subsurface interstitial C under the Al/Sc-terminated Al3Sc(111) surface, 1.1 C atoms/nm², most stable site 2.15 to 4.3 Å deep / rev-vdW-DF2 (remark: this method missed its lab check on pure metals; run without spin, though it may be magnetic) / E$_{abs}$ (C reference: CH$_4$(g) − 2 H$_2$(g), exothermic if < 0): 1.62 eV / ΔE relative to on-surface C: -0.23 eV